Simulation summary

amorphous-phase Ga$_{2}$O$_{3}$, O atom (bonded to 3 Ga; 2.77 Å from the defect) at interstitial H (charge -1; as H on metal; nearest metals Ga at 1.5 Å, Ga at 3.0 Å, Ga at 3.1 Å, Ga at 3.1 Å and Ga at 3.2 Å)
functional: LAK on r2SCAN geometries
remark: such values missed their lab check; a learned potential made the glass; usually not the lowest form at this charge
¹⁷O quadrupolar coupling constant C_Q: 4.41 MHz

amorphous InGaZnO$_{4}$ with a low mass density of 4.75 g cm⁻³, O atom (bonded to 2 Ga and 1 Zn; 2.99 Å from the defect) at an O vacancy (charge +2; the missing O was bonded to 3 In and 1 Ga; nearest metals In at 2.4 Å, In at 2.6 Å, Ga at 2.7 Å, In at 3.0 Å and Zn at 3.6 Å)
functional: r2SCAN meta-GGA
remark: such values missed their lab check; a learned potential made the glass; the structure isn't a minimum in HSE06; includes a lasting rearrangement of the glass
¹⁷O quadrupolar coupling constant C_Q: 4.75 MHz
asymmetry parameter of the nuclear quadrupole interaction: 0.82

a-In–Ga–Zn–O with cation ratio In:Ga:Zn = 1:3:2, O atom (neighbours Ga at 1.88 Å (which has 4 O), Ga at 1.90 Å (4 O), Ga at 1.99 Å (5 O); 3.3 Å from the defect) at an O vacancy (charge +2; the missing O was bonded to 1 In, 1 Ga and 1 Zn; nearest metals Zn at 2.4 Å, In at 2.5 Å, Ga at 2.8 Å, Zn at 3.1 Å and Zn at 3.3 Å)
functional: r2SCAN meta-GGA
remark: such values missed their lab check; a learned potential made the glass
¹⁷O quadrupolar coupling constant C_Q: 4.43 MHz
asymmetry parameter of the nuclear quadrupole interaction: 0.26

amorphous In-Ga-Zn oxide (In:Ga:Zn = 1:2:1), O atom (bonded to 1 In and 2 Ga; 2.65 Å from the defect) at an O vacancy (charge +2; the missing O was bonded to 2 In and 1 Ga; nearest metals In at 2.4 Å, Ga at 2.6 Å, Ga at 2.8 Å, In at 3.0 Å and Ga at 3.2 Å)
functional: LAK on r2SCAN geometries
remark: such values missed their lab check; a learned potential made the glass
¹⁷O quadrupolar coupling constant C_Q: 4.03 MHz

In-Zn-O in the amorphous phase (In:Zn at. ratio 1:3), O atom (bonded to 2 In and 2 Zn at 2.01 to 2.16 Å), melt-quench model no. 3, without defects
functional: r2SCAN meta-GGA
remark: such values missed their lab check; a learned potential made the glass
¹⁷O quadrupolar coupling constant C_Q: -2.06 MHz
asymmetry parameter of the nuclear quadrupole interaction: 0.75

In-Zn-O in the amorphous phase (In:Zn at. ratio 5:1), O atom (bonded to 3 In at 2.03 to 2.08 Å), melt-quench model no. 1, without defects
functional: r2SCAN meta-GGA
remark: such values missed their lab check; a learned potential made the glass
¹⁷O quadrupolar coupling constant C_Q: 4.89 MHz
asymmetry parameter of the nuclear quadrupole interaction: 0.19

a-In–Ga–Zn–O with cation ratio In:Ga:Zn = 1:1:2, O atom (bonded to 2 In and 2 Zn; 3.17 Å from the defect) at an O vacancy (charge 0; the missing O was bonded to 1 In, 1 Ga and 1 Zn; nearest metals Ga at 1.4 Å, In at 1.8 Å, Zn at 2.4 Å, Zn at 3.2 Å and Zn at 3.3 Å)
functional: r2SCAN meta-GGA
remark: such values missed their lab check; a learned potential made the glass
¹⁷O quadrupolar coupling constant C_Q: 2.30 MHz
asymmetry parameter of the nuclear quadrupole interaction: 0.44

amorphous In-Ga-Zn oxide (In:Ga:Zn = 2:1:1), O atom (bonded to 1 In and 2 Ga; 3.49 Å from the defect) at an O vacancy (charge 0; the missing O was bonded to 1 In, 1 Ga and 1 Zn; nearest metals Ga at 1.5 Å, In at 1.9 Å, Zn at 2.5 Å, Ga at 3.4 Å and Zn at 3.5 Å)
functional: r2SCAN meta-GGA
remark: such values missed their lab check; a learned potential made the glass
¹⁷O quadrupolar coupling constant C_Q: 5.07 MHz
asymmetry parameter of the nuclear quadrupole interaction: 0.61

amorphous In-Ga-Zn oxide (In:Ga:Zn = 1:4:1), O atom (bonded to 4 Ga; 3.21 Å from the defect) at an O vacancy holding one H (charge -1; as H on metal; the missing O was bonded to 3 Ga; nearest metals Ga at 1.8 Å, Ga at 2.0 Å, Ga at 2.3 Å, In at 2.8 Å and Ga at 2.9 Å)
functional: r2SCAN meta-GGA
remark: such values missed their lab check; a learned potential made the glass; metals trap two of the electrons, and in HSE06 such forms are almost never as stable as charge +1; includes a lasting rearrangement of the glass
¹⁷O quadrupolar coupling constant C_Q: -2.49 MHz
asymmetry parameter of the nuclear quadrupole interaction: 0.55

a-In–Ga–Zn–O with cation ratio In:Ga:Zn = 2:1:2, O atom (bonded to 2 In, 1 Ga and 1 Zn; 2.66 Å from the defect) at interstitial H (charge -1; as H on metal; nearest metals Ga at 1.7 Å, Ga at 1.8 Å, In at 2.7 Å, Zn at 3.0 Å and Ga at 3.3 Å)
functional: r2SCAN meta-GGA
remark: such values missed their lab check; a learned potential made the glass; usually not the lowest form at this charge
¹⁷O quadrupolar coupling constant C_Q: -2.53 MHz
asymmetry parameter of the nuclear quadrupole interaction: 0.27

In-Ga-O in the amorphous phase (In:Ga at. ratio 1:1), O atom (bonded to 2 In and 2 Ga at 1.94 to 2.34 Å), melt-quench model no. 2, without defects
functional: HSE06 on r2SCAN geometries
remark: such values missed their lab check; a learned potential made the glass
¹⁷O quadrupolar coupling constant C_Q: 2.23 MHz

amorphous In-Ga-Zn oxide (In:Ga:Zn = 3:1:2), O atom (bonded to 2 In and 1 Zn at 1.93 to 2.26 Å), defect-free, quenched sample 5
functional: HSE06 on r2SCAN geometries
remark: such values missed their lab check; a learned potential made the glass; the sign means little, as η is near 1
¹⁷O quadrupolar coupling constant C_Q: -3.26 MHz